First-principles data

crystal; symmetry; functional; remark; calculated band gap [eV]; lab value
AgGaS2; Pmc21; r2SCAN meta-GGA; -; 1.29; AgGaS2 (I-42d): band gap 2.7 eV (300 K, thermal gap)
hexagonal YHSe; P-6m2; TASK; -; 2.76; -
monoclinic Zn2PtO4 (zinc platinum oxide); P2/c; r2SCAN meta-GGA; -; 1.61; -
cubic Bi2Si2O7; Fd-3m; HSE06 hybrid DFT; -; 3.77; -
triclinic Ba2Sc2SnS6 (barium scandium tin sulfide); P-1; HSE06 hybrid DFT; -; 2.39; -
MoSi2; P63/mmc; HSE06 with spin-orbit coupling; -; 0.00; -
triclinic Y4Si3H4Br4F10; P-1; HSE06 hybrid DFT; -; 3.11; -
WO3; Pnma; HSE06 hybrid DFT; -; 2.60; WO3 (phase not stated): band gap 2.7 eV (indirect, approximate)
Ga2Nb4O13; C2/m; HSE06 hybrid DFT; -; 4.15; -
hexagonal BiTaNb2S6 (bismuth tantalum niobium sulfide); P6322; HSE06 hybrid DFT; without spin-orbit coupling; 0.31; -
cubic Sc2SnS4 (scandium tin sulfide); Fd-3m; HSE06 hybrid DFT; -; 1.38; -
Hf11Zr7N24; Amm2; HSE06 hybrid DFT; -; 0.74; -
TaNi2Te2; Pnma; r2SCAN meta-GGA; -; 0.00; -
trigonal LaAlN2 (lanthanum aluminum nitride); P3121; DD-RSH-CAM with spin-orbit coupling; -; 3.99; -
orthorhombic AlSi3O2N4H; Amm2; HSE06 hybrid DFT; -; 5.77; -
TlBO2; R-3; DD-RSH-CAM with spin-orbit coupling; -; 5.11; -
rhombohedral Mg3GeSb4(BF4)4F18; R3; DD-r²SCANH with spin-orbit coupling; -; 8.75; -
rhombohedral BeFeSiO4; R3; r²SCAN+U; -; 3.11; -
triclinic Sb2O2ClF; P-1; HSE06 hybrid DFT; -; 4.03; -
Tl2TeCl6; Fm-3m; HSE06 hybrid DFT; -; 3.10; -
CaLaO2; R-3m; r2SCAN meta-GGA; -; 0.00; -
hexagonal HgMo3S6 (mercury molybdenum sulfide); P6322; HSE06 hybrid DFT; -; 1.26; -
BaCdTe2; P3m1; DD-RSH-CAM with spin-orbit coupling; -; 1.43; -
cubic Pd8H7 (palladium hydride); Fm-3m; r2SCAN meta-GGA; -; 0.00; -
cubic Ba4P6N12S; I-43m; HSE06 hybrid DFT; -; 4.75; -
tetragonal LiGa2AsS2; I-4m2; r2SCAN meta-GGA; -; 1.51; -
monoclinic Rb3KBa4Ti4Nb4O24; Cm; HSE06 hybrid DFT; -; 3.83; -
HfSnO4; Pmmm; DD-RSH-CAM with spin-orbit coupling; -; 5.05; -
tetragonal NaBa2CoN2 (sodium barium cobalt nitride); P42/mnm; HSE06 hybrid DFT; -; 0.92; -
cubic K8Al2O7 (potassium aluminum oxide); Pa-3; HSE06 hybrid DFT; -; 3.38; -
tetragonal Nb4Tc4H (niobium technetium hydride); P4/mmm; r2SCAN meta-GGA; -; 0.00; -
rhombohedral Ca4ZnAl2Si3Te2; R3m; HSE06 hybrid DFT; -; 0.00; -